Calculated properties

Crystal  Symmetry  Case  Theory  Remark  Surface energy [J/m2]  expt.
VTaP2(100) slab  Imm2  thickness t = 6.5 Å  PBE  -  2.59  -
B1 rubidium fluoride(001) slab  -  thickness t = 8.6 Å  PBEsol  doubtful: it includes the strain energy of another functional's geometry  0.17  -
Au  Fm-3m  (111) surface, 11.8 Å film  PBE  doubtful: it includes the strain energy of another functional's geometry  0.55  Au (Fm-3m): mean surface energy 1.41 J/m² (at melting point, in vacuum, zero creep)
TiMoAl4  C2/m  (001) surface, 18.1 Å film  r²SCAN  -  1.79  -
TaCu  R-3m  (11-20) surface, 9.8 Å film  PBE  -  1.88  -
PtAu(110) slab  P4/mmm  thickness t = 7.9 Å  PBEsol  -  1.64  -
Na3WMo2O6  C2/m  (100) surface, 10.1 Å film  r²SCAN+D3(BJ)-ATM  doubtful: it includes the strain energy of another functional's geometry  1.51  -
Ga3PAsSb(11-20) slab  P3m1  thickness t = 4.1 Å  LDA  doubtful: it includes the strain energy of another functional's geometry  0.60  -
CrB-type calcium monosilicide(001) slab  Cmcm  thickness t = 5.8 Å  RPBE  doubtful: it includes the strain energy of another functional's geometry  0.77  -
tantala(010) slab  Cmmm  thickness t = 13.0 Å  SevenNet-l3i5 (machine-learned potential)  -  0.66  -
NbTiCN(010) slab  C2/m  thickness t = 7.7 Å  r²SCAN+rVV10  doubtful: it includes the strain energy of another functional's geometry  3.41  -
Cu2Pt(100) slab  I4/mmm  thickness t = 5.5 Å  rev-vdW-DF2  doubtful: it includes the strain energy of another functional's geometry  1.94  -
zincblende niobium mononitride(110) slab  -  thickness t = 11.8 Å  MACE-MPA-0 (machine-learned potential)  -  0.80  -
SnLiNa2(10-10) slab  P63/mmc  thickness t = 4.3 Å  PET-OMat-S (machine-learned potential)  -  0.45  -
AlBN2  Pmc21  (010) surface, 15.1 Å film  vdW-DF  doubtful: it includes the strain energy of another functional's geometry  2.96  -
Sr2K5As3(100) slab  I4/mmm  thickness t = 8.1 Å  PBEsol  -  0.41  -